Calculated properties

When vacancy-assisted Os migration in ruthenium monosilicide (RuSi) (Pm-3m, cubic) (on Ru's site, paired with a vacancy of Ru) is calculated with RPBE on r2SCAN geometries (remark: not checked against measurements; sensitive to the numerical settings; activation energies built on it missed their lab check), the migration barrier in all three dimensions is 4.20 eV and the maximum saddle-point energy of the dopant-moving jumps, with the lowest dopant–vacancy pair as zero is 4.20 eV.
When vacancy-assisted W migration in aluminium (Al) (Fm-3m, cubic) (on Al's site, paired with a vacancy of Al) is calculated with PBEsol on r2SCAN geometries (remark: not checked against measurements), the migration barrier in all three dimensions is 2.49 eV, the maximum saddle-point energy of the dopant-moving jumps, with the lowest dopant–vacancy pair as zero is 2.49 eV and the solute–vacancy binding energy (positive = attractive) is 0.04 eV.
We ran RPBE on diffusion of the pair of substitutional Zr and a vacancy on Si sites in bulk C11b WSi2 (remark: not checked against measurements) and found that its activation barrier for migration is 1.65 eV.
When vacancy-assisted In migration in tantalum(III) nitride (TaN) (P-62m, hexagonal) (on Ta's site, paired with a vacancy of Ta) is calculated with PBEsol on r2SCAN geometries (remark: not checked against measurements; activation energies built on it missed their lab check), the migration energy in the (001) plane is 4.58 eV, the Em (3D), upper bound is 6.10 eV and the maximum saddle-point energy of the dopant-moving jumps, with the lowest dopant–vacancy pair as zero is 0.80 eV.
We ran RPBE on r2SCAN geometries on In interstitial migration in tungsten mononitride (WN) (Pm-3m, cubic) (remark: not checked against measurements) and found that its migration barrier in all three dimensions is 5.28 eV and its dissolution energy of In at the rate-limiting saddle point (reference: bulk indium) is 9.90 eV.
When v_Zr-mediated Ge_Zr diffusion in B1 zirconium(III) nitride (path: the lowest for long-range travel) is calculated with DFT-PBEsol (remark: not checked against measurements), the migration energy ΔEm is 3.28 eV.
When Li interstitial migration in niobium diboride (NbB2) (P6/mmm, hexagonal) is calculated with PBEsol on r2SCAN geometries (remark: not checked against measurements), the migration energy in the (001) plane is 0.23 eV, the migration barrier in all three dimensions is 1.31 eV, the dissolution energy of Li at the rate-limiting saddle point (reference: bulk lithium) is 6.60 eV, the relative energy of the true interstitial configuration, referenced to the most stable configuration with the atom on a host site is 0.00 eV and the migration barrier for purely interstitial diffusion, without occupying a host lattice site is 0.24 eV.
We ran DFT-PBEsol on diffusion of the pair of substitutional Sb and a vacancy on Si sites along the Σ5 (310)[001] symmetric tilt grain boundary in fluorite NiSi2 (remark: not checked against measurements; a lower path may exist) and found that its migration energy along [001] is 1.68 eV, its migration energy along [1-30] is 1.78 eV, its lowest-direction migration energy relative to bulk is 0.25 eV and its migration barrier in the easiest direction minus the bulk's, plus the segregation energy is -0.43 eV.
We ran DFT (r2SCAN) on Al migration by the interstitial mechanism in Si2N2O (Cmc21) (path: the lowest for long-range travel along one line, charge +3) (remark: not checked against measurements) and found that its migration energy ΔEm is 0.82 eV, its volume of migration, defined as +∂Em/∂p is 16.1 Å³, its rate of change of the diffusion barrier with equibiaxial tensile strain in the (001) plane is -195 meV/% and its dE_m/dε (uniaxial stress ∥ [100], tensile ε > 0) is 65 meV/%.
We ran DFT-PBEsol on Cl migration by the interstitial mechanism in cubic Y2O3 (Ia-3) (path: the lowest for long-range travel, charge +1) (remark: not checked against measurements) and found that its migration energy ΔEm is 1.28 eV.
When Mg interstitial migration in niobium disilicide (NbSi2) (P6222, hexagonal) is calculated with PBEsol on r2SCAN geometries (remark: not checked against measurements), the migration energy along [001] is 0.93 eV, the migration barrier in all three dimensions is 1.12 eV and the dissolution energy of Mg at the rate-limiting saddle point (reference: bulk magnesium) is 5.57 eV.
We ran DFT-PBEsol on diffusion of the pair of substitutional Cu and a vacancy on Al sites along the Σ3 (112)[1-10] symmetric tilt grain boundary in CsCl-type IrAl (remark: not checked against measurements) and found that its migration energy along [1-10] is 2.51 eV, its migration energy along [11-1] is 3.27 eV, its lowest-direction migration energy relative to bulk is -0.04 eV and its migration barrier in the easiest direction minus the bulk's, plus the segregation energy is 0.45 eV.